First-principles data

Compound & Space group & Case & Method & Remark & Result \\
\hline
Sb2Ge2O7 & C2/m & at 12 GPa & r2SCAN meta-GGA & - & lowest optical-branch frequency at the BZ center (negative for an imaginary mode) -99.80 cm^-1; orientationally averaged electronic relative permittivity ε$_r$,∞ 5.058; n$_∞$ (orientational average) 2.249 \\
TaPtAl & F-43m & on the lattice of TaPtGa & HSE06 hybrid DFT & - & computed energy gap 1.2 eV \\
TlZnInCl$_6$ & P312, trigonal & - & DFT (PBEsol) & without LO-TO splitting & highest-frequency Γ mode without LO–TO splitting 269 cm^-1 \\
Ba$_2$PbF$_6$ & Immm, orthorhombic & - & optB88-vdW & - & lowest optical-branch frequency at the BZ center (negative for an imaginary mode) 58.75 cm^-1 \\